[DD-r2SCAN] monoclinic hafnium oxide [P21/c], Cr_Hf defect, energetically preferred configuration in each charge state (remark: not checked against measurements): transition level above valence band (0/-1) = 1.66 eV, pressure coefficient of the transition level's height above the valence band (0/-1) = 17 meV/GPa, pressure coefficient of the transition level's depth below the conduction band (0/-1) = -9 meV/GPa
[HSE06] 4H-silicon carbide, (H_i + B_Si) complex, energetically preferred configuration in each charge state (remark: not checked against measurements): transition level above valence band (0/-1) = 3.08 eV, pressure coefficient of the transition level's height above the valence band (0/-1) = 6 meV/GPa, pressure coefficient of the transition level's depth below the conduction band (0/-1) = -3 meV/GPa